Calculated properties

Q: What does DFT-PBEsol give for the tetragonal GaLiO$_{2}$ (001) surface (space group No. 141) (6.4 Å film)?
A: The electron affinity χ is 4.3 eV.

Task: estimate the DFT (r2SCAN) result for the rhombohedral Al$_{2}$BInSb$_{4}$ (11$\bar{2}$0) surface (space group No. 160) (10.5 Å film).
Answer: electron affinity χ 4.2 eV